Crystal; Space group; Case; Theory; Remark; Result
Ti2ZrPb3O9; Pm, monoclinic; +3.6% biaxial strain parallel to (001), zero out-of-plane strain; PBEsol; -; "strain energy 24.30 meV atom⁻¹; average in-plane stress (tensile positive) 7.789 GPa"
LaYGeI2; -; sheet, -0.75% biaxial strain in its plane; MACE-MPA-0 (machine-learned potential); -; "strain energy 0.863 meV atom⁻¹; average in-plane stress (tensile positive) -0.556 N/m"
MoW3S2Se6; Pm, monoclinic; uniaxially strained by +1.5% along [010]; GFN1-xTB (tight binding); -; "strain energy 2.108 meV atom⁻¹; applied uniaxial stress (σ > 0 for tension) 2.383 GPa"
NbHf3O8; P-4m2, tetragonal; under biaxial strain of -2% in the (001) plane; PET-OMat-S (machine-learned potential); -; "strain energy 15.71 meV atom⁻¹; average in-plane stress (tensile positive) -11.55 GPa"
Mo3Hf3C2N4; P3m1, trigonal; +1.5% biaxial strain parallel to (11-20), zero out-of-plane strain; LDA; doubtful; strain energy 11.72 meV atom⁻¹
PbPt6Sb; P4/mmm, tetragonal; uniaxially strained by +1.5% along [110]; PET-OMat-S (machine-learned potential); -; "strain energy 0.638 meV atom⁻¹; applied uniaxial stress (σ > 0 for tension) 0.636 GPa"
trigonal Te; P3121, trigonal; under biaxial strain of +0.8% in the (0001) plane; PBE+D3(BJ); -; "strain energy 0.481 meV atom⁻¹; average in-plane stress (tensile positive) 0.316 GPa"
MnTe; P63/mmc, hexagonal; under biaxial strain of +2.4% in the (0001) plane; SevenNet-0 (machine-learned potential); -; "strain energy 5.846 meV atom⁻¹; average in-plane stress (tensile positive) 1.649 GPa"
Rb2Ca2AsSb; P4mm; +1.5% biaxial strain in the (001) plane; LDA; -; "strain energy 1.789 meV atom⁻¹; average in-plane stress (tensile positive) 0.527 GPa"
NbTaAs2; Imm2, orthorhombic; +2.4% biaxial strain parallel to (100), zero out-of-plane strain; PBEsol; -; "strain energy 22.54 meV atom⁻¹; average in-plane stress (tensile positive) 8.617 GPa"
HfSeTe; -; two-dimensional structure, strained +1.2% along both in-plane axes; PBE; -; "strain energy 1.915 meV atom⁻¹; average in-plane stress (tensile positive) 0.724 N/m"
Se3Cl2; P21/c; +2.4% uniaxial strain along [100], other dimensions held; r²SCAN+D3(BJ); -; "strain energy 0.786 meV atom⁻¹; applied uniaxial stress (σ > 0 for tension) 0.539 GPa"
GeSi2; C2/m, monoclinic; +3% biaxial strain parallel to (001), zero out-of-plane strain; PW91; -; "strain energy 21.65 meV atom⁻¹; average in-plane stress (tensile positive) 4.978 GPa"
GaInCu2Te4; I-4, tetragonal; uniaxially strained by +3% along [001]; PBEsol; -; "strain energy 3.224 meV atom⁻¹; applied uniaxial stress (σ > 0 for tension) 1.300 GPa"
FePtPdNi; R3m; -1% biaxial strain in the (10-10) plane; EAM (force field); -; "strain energy 1.995 meV atom⁻¹; average in-plane stress (tensile positive) -2.470 GPa"
SnZrHfSe6; P3m1, trigonal; under biaxial strain of +1% in the (0001) plane; PBE+D3(BJ); -; "strain energy 1.975 meV atom⁻¹; average in-plane stress (tensile positive) 1.286 GPa"